Calculated properties

PdNiSi2 in P21/m / r2SCAN+rVV10 (remark: doubtful: it includes the strain energy of another functional's geometry) / E_form -0.5 eV atom⁻¹
Au2CuSn3 in P-3m1 / PBEsol / E_form -0.2 eV atom⁻¹
NaBa2Ni3O6 in Fmmm / PBE+U / E_form -1.8 eV atom⁻¹
InGaSbAs in P3m1 / SevenNet-0 (machine-learned potential) / E_form -0.2 eV atom⁻¹
AsGaSe2Te in R3m / PBE+D3(BJ) / E_form -0.3 eV atom⁻¹
AlGaSe2Te in R3m / PET-OMat-S (machine-learned potential) (remark: doubtful: it includes the strain energy of another functional's geometry) / E_form -0.5 eV atom⁻¹
MoVSe4 in Pc / MACE-MPA-0 (machine-learned potential) / E_form -0.4 eV atom⁻¹
Ti2ZrSe6, isolated sheet / PBEsol / E_form -1.2 eV atom⁻¹
Sc2GaAlSe6 in Cm / PBEsol / E_form -1.1 eV atom⁻¹
HfPtS4 in P2/m / LDA (remark: doubtful: it includes the strain energy of another functional's geometry) / E_form -1.0 eV atom⁻¹
ordered Zr0.25Ti0.75N in C2/m / PBEsol / E_form -1.9 eV atom⁻¹
TiNb in Cmmm / LDA (remark: doubtful: it includes the strain energy of another functional's geometry) / E_form 0.0 eV atom⁻¹